triclinic Co3Ni2Si10 in P-1, Mn substitutional on Ni, substitution level 1/4 by LDA (remark: doubtful) → energy of substitution 1.21 eV
orthorhombic PAsO4 in Pnma, Ge substitutional on P, substitution level 1/8 by r2SCAN+D3(BJ) → energy of substitution 4.63 eV
cubic Ti4C3N in Pm-3m, Cl substitutional on C, substitution level 1/12 by PET-OMAD-S (machine-learned potential) → energy of substitution 0.75 eV
BiSb2Te3 in P3m1, Se substituting for Te (site 2 of 6), 1 in 18 by PBE+D3 (remark: doubtful: it includes the strain energy of another functional's geometry) → energy of substitution -0.16 eV
alpha-tin(II) oxide in P4/nmm, Sb substitutional on Sn, substitution level 1/16 by LDA (remark: doubtful: it includes the strain energy of another functional's geometry) → energy of substitution 1.09 eV
monoclinic Be5Fe2Al4 in C2/m, Zn substitutional on Be (site 3 of 3), substitution level 1/15 by PET-MAD-S 1.6 (machine-learned potential) → energy of substitution 0.75 eV
dolomite-type BaB2TiO6, Sb substitutional on Ti, substitution level 1/4 by optB88-vdW (remark: doubtful: it includes the strain energy of another functional's geometry) → energy of substitution 7.89 eV
orthorhombic SnGe2N4 in Imma, O substitutional on N (next to 3 Ge and 1 Sn), substitution level 1/16 by PBE+D3 (remark: doubtful) → energy of substitution -2.00 eV
tetragonal MoCSi in I4mm, Al substitutional on C, substitution level 1/9 by MACE-MPA-0 (machine-learned potential) → energy of substitution -1.25 eV
rhombohedral Ga6P5As in R3, Pb substitutional on Ga (site 3 of 4), substitution level 1/12 by SevenNet-0+D3(BJ) (machine-learned potential) → energy of substitution 1.76 eV
trigonal TaNbC in P3m1, Sc substitutional on Nb, substitution level 1/9 by SevenNet-l3i5 (machine-learned potential) → energy of substitution 0.04 eV
hexagonal Ba5Al5Pb in P-6m2, Sr substitutional on Ba (5-fold site), substitution level 1/15 by vdW-DF-cx (remark: doubtful: it includes the strain energy of another functional's geometry) → energy of substitution -0.08 eV